{"compound": "F6 Li1 Ru1", "space_group": "No. 148", "method": "r2SCAN+SOC", "largest on-site spin moment [Bohr magnetons]": 2.174, "maximum magnitude of the site-projected orbital moment [Bohr magnetons]": 0.032}
{"compound": "Sr2PdAl", "space_group": "R3m", "method": "r2SCAN+D3(BJ)-ATM+SOC", "electronic DOS in a window of about ±0.2 eV centered on the Fermi energy [states/eV per atom]": 0.794, "average v_F [10⁵ m/s]": 4.202}
{"compound": "ordered AuGaS₁.₅Se₀.₅", "space_group": "No. 5", "method": "r2SCAN+rVV10", "harmonic average of the effective mass of holes over crystal directions [mₑ]": 0.514}
{"compound": "alpha-Ga2O3", "space_group": "R-3c", "measured": "Ga2O3 (C2/m): Debye temperature 738 K; Ga2O3 (β, C2/m): Poisson's ratio 0.295 (Voigt average from measured single-crystal stiffnesses)", "method": "PET-OMAD-S (machine-learned potential)", "C44 [GPa]": 78.06, "Hill-averaged Poisson ratio": 0.309, "longitudinal sound speed in the polycrystalline material [km/s]": 7.231, "v_t (polycrystal) [km/s]": 3.802, "elastic-constant Debye temperature T_D [K]": 593.0}
{"compound": "Ag6 Au1 Cd2 Zn3", "space_group": "No. 12", "method": "PBEsol", "mean atomic volume [Å³ per atom]": 17}
{"compound": "Br5 Cs2 K1 O1 Zr1", "space_group": "No. 107", "method": "HSE06", "minimum optical phonon frequency ω_min at the Γ point (imaginary modes negative) [cm⁻¹]": -28.11}
{"compound": "ordered Ga₀.₇₅Al₀.₂₅P₀.₇₅As₀.₂₅", "space_group": "No. 25", "method": "HSE06", "heat of formation [eV per atom]": -0.5}
{"compound": "Al3 Cu1", "space_group": "No. 164", "method": "SG4", "electronic DOS in a window of about ±0.2 eV centered on the Fermi energy [states/eV per atom]": 0.307, "average v_F [10⁵ m/s]": 10.81, "ħω_p (directional average) [eV]": 9.151, "bare in-plane plasma frequency ω_p,ab [eV]": 8.868, "free-carrier plasma energy in the c direction [eV]": 9.693, "mean ρ_0 × λ over crystal directions [10⁻¹⁶ Ω m²]": 7.405}
{"compound": "Mg2ZnCdSn2O8", "space_group": "Imm2", "method": "HSE06", "mass density [g cm⁻³]": 5.805, "mean nearest-neighbour distance [Å]": 2.048, "unit-cell edge length a [Å]": 6.133, "b-axis length [Å]": 6.300, "lattice constant c [Å]": 8.763, "average nearest-neighbor distance at the 6-coordinate Sn site [Å]": 2.074}
{"compound": "S4 Se2 Te1 Zn7", "space_group": "No. 8", "method": "PBEsol+D3(BJ)", "remark": "doubtful: it includes the strain energy of another functional's geometry", "heat of formation [eV per atom]": -0.7}
{"compound": "S2 Sn1", "space_group": "No. 33", "measured": "S2 Sn1 (P-3m1): electronic permittivity 5.7 (along c, infrared reflectivity), refractive index 2.16 (along c)", "method": "PBEsol", "minimum optical phonon frequency ω_min at the Γ point (imaginary modes negative) [cm⁻¹]": 40.52, "average ε_∞": 6.106, "directionally averaged long-wavelength refractive index": 2.471}
{"compound": "Cd1 Cu2 S2 Si1 Te2", "space_group": "No. 5", "method": "r2SCAN+D3(BJ)-ATM", "remark": "doubtful", "ε_s": 11}
{"compound": "MgZn2SSe2", "space_group": "P3m1", "system": "on the lattice of MgCd2SSe2", "method": "WC", "calculated E_g (direct) [eV]": 1.072}
{"compound": "RhPt2Zn", "space_group": "P4/mmm", "method": "HSE06", "electronic DOS in a window of about ±0.2 eV centered on the Fermi energy [states/eV per atom]": 0.594, "average v_F [10⁵ m/s]": 5.256, "modulus of rigidity (Hill average) [GPa]": 84.19, "modulus of elasticity (Hill average) [GPa]": 225.4, "C11 [GPa]": 301.8, "C12 [GPa]": 218.7}
{"compound": "Al1 Nb1 O6 Pb2", "space_group": "No. 225", "method": "HISS", "calculated energy band gap [eV]": 4.2}
{"compound": "Sr2Cr3As2O2", "space_group": "I-4m2", "system": "at 12 GPa", "method": "HSE06", "calculated energy band gap [eV]": 0.0}
{"compound": "In2BiSbS6", "space_group": "Pmn21", "system": "+1.5% biaxial strain in the (100) plane", "method": "HSE06", "mean atomic volume [Å³ per atom]": 25}
{"compound": "ordered Sr₀.₅Ca₀.₅YAu₂Zn₂", "space_group": "No. 12", "method": "optB88-vdW", "remark": "doubtful: it includes the strain energy of another functional's geometry", "energy relative to the composition-weighted average of SrYAu₂Zn₂ and CaYAu₂Zn₂ in their P-3m1 forms [meV per atom]": 5.309}
{"compound": "Ga4 Se7 Sr1", "space_group": "No. 15", "method": "r2SCAN", "mass density [g cm⁻³]": 4.489, "mean nearest-neighbour distance [Å]": 2.444, "unit-cell edge length a [Å]": 17.41, "b-axis length [Å]": 11.40, "lattice constant c [Å]": 7.144, "β (conventional cell) [deg]": 106.4}
{"compound": "Mn2CoZn", "space_group": "P4mm", "method": "PBEsol", "remark": "doubtful", "net magnetic moment μ [μB/atom]": 0.4}
{"compound": "Cu2 O1", "space_group": "No. 224", "system": "strained +4.5% in shear between [110] and [001]", "method": "r2SCAN", "minimum optical phonon frequency ω_min at the Γ point (imaginary modes negative) [cm⁻¹]": 69.74}
{"compound": "kesterite Ag₂ZnSnTe₄", "system": "biaxially strained by +2.25% in the (001) plane", "method": "r2SCAN+SOC", "total energy per atom referenced to zero strain [meV per atom]": 4.126, "average in-plane stress (σ_xx + σ_yy)/2 (tensile > 0) [GPa]": 0.891}
{"compound": "Ga3 Ti4", "space_group": "No. 191", "method": "PET-MAD-S 1.6 (machine-learned potential)", "bulk modulus B_0 [GPa]": 108}
{"compound": "ordered RbCd₀.₅Zn₀.₅Bi", "space_group": "No. 187", "method": "LAK", "heat of formation [eV per atom]": -0.4}